compound & space group & system & theory & remark & result \\
\hline
W & Im-3m & Pt on W's site at the coherent twin boundary on (112) & RPBE on r2SCAN geometries & not checked against measurements & ΔE_seg (site adjacent to the fault plane, nearest position, negative = segregation favored) -0.602 eV; ΔE_seg (most favorable site near the fault, negative = segregation favored) -0.792 eV \\
GaN (gallium mononitride) & P63mc & Al substituting for Ga at the I1 intrinsic stacking fault on (0001), charge state 0 & PBEsol on r2SCAN geometries & not checked against measurements & ΔE_seg (site adjacent to the fault plane, nearest position, negative = segregation favored) -0.001 eV; ΔE_seg (most favorable site near the fault, negative = segregation favored) 0.000 eV \\
Cu (copper) & Fm-3m & S substituting for Cu at an intrinsic stacking fault (ISF) on (111) & r2SCAN meta-GGA & not checked against measurements & ΔE_seg (site adjacent to the fault plane, nearest position, negative = segregation favored) -0.145 eV \\
Ge (germanium) & Fd-3m & Sn_Ge at the (111) CTB, charge state 0 & HSE06 on r2SCAN geometries (VASP) & not checked against measurements & ΔE_seg (site adjacent to the fault plane, nearest position, negative = segregation favored) -0.029 eV \\
NiAl (nickel monoaluminide) & Pm-3m & Nb substituting for Al at the (110) antiphase boundary, 1/2[1-11] translation, with the structure then moved off ideal parallel to the fault plane & PBEsol on r2SCAN geometries & not checked against measurements & ΔE_seg (site adjacent to the fault plane, nearest position, negative = segregation favored) -0.250 eV \\
Si & Fd-3m & interstitial He at the extrinsic stacking fault on (111), charge 0 & r2SCAN (VASP) & not checked against measurements & segregation energy E_seg for the most favourable site at or adjacent to the fault (negative for binding) -0.345 eV \\
Al3Sc & Pm-3m & Cu on Al's site at the superlattice intrinsic stacking fault on (111), with a shift of 1/3[-1-12] & r2SCAN meta-GGA & not checked against measurements & ΔE_seg (site adjacent to the fault plane, nearest position, negative = segregation favored) -0.166 eV; change in fault energy per 1% of sites, estimated for a dilute random solid solution -4.7 mJ/m² \\
RuAl (ruthenium monoaluminide) & Pm-3m & Ti substituting for Ru at the (110) antiphase boundary, 1/2[1-11] translation, with the structure then moved off ideal parallel to the fault plane & RPBE on r2SCAN geometries & not checked against measurements & ΔE_seg (site adjacent to the fault plane, nearest position, negative = segregation favored) -0.047 eV; ΔE_seg (most favorable site near the fault, negative = segregation favored) -0.041 eV \\
AlAs (aluminium arsenide) & F-43m & In substituting for Al at an intrinsic stacking fault (ISF) on (111), charge state 0 & r2SCAN meta-GGA & not checked against measurements & ΔE_seg (site adjacent to the fault plane, nearest position, negative = segregation favored) -0.018 eV; change in fault energy per 1% of sites, estimated for a dilute random solid solution 0.0 mJ/m² \\
InAs (indium monoarsenide) & F-43m & B substituting for In at the (110) antiphase boundary, after shear displacement parallel to the boundary plane, starting from the ideal structure, defect charge q = 0 & r2SCAN meta-GGA & not checked against measurements; the reference site may not be converged & ΔE_seg (site adjacent to the fault plane, nearest position, negative = segregation favored) -0.309 eV \\
InN (indium mononitride) & P63mc & Sn replacing N at the I2 fault, (0001) plane,, charge state -1 & HSE06 on r2SCAN geometries & not checked against measurements & dopant segregation energy at the site closest to the fault plane, taken from the side of the polar fault with the lower dopant energy, negative values meaning segregation is favored -0.169 eV \\
Mo (molybdenum) & Im-3m & Ta_Mo at the (112) CTB & RPBE on r2SCAN geometries & not checked against measurements & ΔE_seg (site adjacent to the fault plane, nearest position, negative = segregation favored) 0.022 eV \\